Simulation summary

When stibnite Sb2S3(001) (Pnma, orthorhombic) (slab: large) is calculated with the study of adsorption in HSE06+D4 (starting from r2SCAN+rVV10's structures), the CO adsorption energy (HSE06+D4) is -0.14 eV.

We ran the study of adsorption in HSE06+D4 (starting from r2SCAN+rVV10's structures) on rhombohedral TlTbTe2(0001) (R-3m, rhombohedral) and found that its CO adsorption energy (HSE06+D4) is -0.26 eV.

We ran the study of adsorption in HSE06+D4 (starting from r2SCAN's structures) on stannite Cu2CdGeSe4(001) and found that its CO adsorption energy (HSE06+D4) is -0.54 eV.

When the (001) surface of WMo (Cmmm) is calculated with the study of adsorption in HSE06+D4 (starting from r2SCAN's structures) (remark: on one of two sides that nearly tie), the CO adsorption energy (HSE06+D4) is -2.38 eV.

When tetragonal CuC2H4SI(001) (P4/n, tetragonal) is calculated with the study of adsorption in HSE06+D4 (starting from r2SCAN+rVV10's structures), the CO adsorption energy (HSE06+D4) is -0.15 eV.

When tetragonal CuZn2InSe4(001) (I-42m, tetragonal) is calculated with the study of adsorption in HSE06+D4 (starting from r2SCAN's structures), the CO adsorption energy (HSE06+D4) is -0.26 eV.

We ran the study of adsorption in HSE06+D4 (starting from r2SCAN+rVV10's structures) on trigonal NaLiZnTe2(11-20) (P3m1, trigonal) and found that its CO adsorption energy (HSE06+D4) is -0.41 eV.

We ran the study of adsorption in HSE06+D4 (starting from r2SCAN+rVV10's structures) on the (010) surface of Ag2CdGeTe3Se (Cm) and found that its CO adsorption energy (HSE06+D4) is -0.43 eV.

When the (010) surface of Ag3MnF7 (Cm) is calculated with the study of adsorption in HSE06+D4 (starting from r2SCAN+rVV10's structures), the CO adsorption energy (HSE06+D4) is -1.13 eV.

When cubic PbUF6(100) (Fm-3m, cubic) is calculated with the study of adsorption in HSE06+D4 (starting from r2SCAN+rVV10's structures), the CO adsorption energy (HSE06+D4) is -0.22 eV.

When tetragonal Mg3HgTe4(102) (I-42m, tetragonal) (slab: large) is calculated with the study of adsorption in HSE06+D4 (starting from r2SCAN+rVV10's structures), the CO adsorption energy (HSE06+D4) is -0.52 eV.

We ran the study of adsorption in HSE06+D4 (starting from r2SCAN+rVV10's structures) on monoclinic CsPI3(12-2) (P21/c, monoclinic) and found that its CO adsorption energy (HSE06+D4) is -0.25 eV.